Computed values

When BaYCuSe3 in Cmcm is calculated with r2SCAN's harmonic phonons, the ΔE$_{g}$(ZPR) at fixed lattice constants with r²SCAN phonons is -84 meV and the fixed-cell band-gap renormalisation at 300 K using r2SCAN phonons is -137 meV.
We ran r2SCAN's harmonic phonons on hexagonal zinc monosulfide and found that its ΔE$_{g}$(ZPR) at fixed lattice constants with r²SCAN phonons is -103 meV and its fixed-cell band-gap renormalisation at 300 K using r2SCAN phonons is -196 meV.
We ran r2SCAN's harmonic phonons on copper(I) perrhenate (CuReO$_{4}$) in Cmcm, #63 and found that its ΔE$_{g}$(ZPR) at fixed lattice constants with r²SCAN phonons is -81 meV and its fixed-cell band-gap renormalisation at 300 K using r2SCAN phonons is -121 meV.
When Sm2MgSiO6 in #14 is calculated with r2SCAN's harmonic phonons (remark: 4f levels left out), the ΔE$_{g}$(ZPR) at fixed lattice constants with r²SCAN phonons is -535 meV and the fixed-cell band-gap renormalisation at 300 K using r2SCAN phonons is -660 meV.
When full-Heusler AlTaFe$_{2}$ in Fm$\bar{3}$m, #225 is calculated with r2SCAN's harmonic phonons, the ΔE$_{g}$(ZPR) at fixed lattice constants with r²SCAN phonons is -49 meV and the fixed-cell band-gap renormalisation at 300 K using r2SCAN phonons is -82 meV.